| formula | space group | theory | E$_{form}$ [eV per atom] |
|---|---|---|---|
| Ta$_{2}$Sc$_{4}$B$_{3}$C | P1 | PET-OMat-S (machine-learned potential) | -0.31 |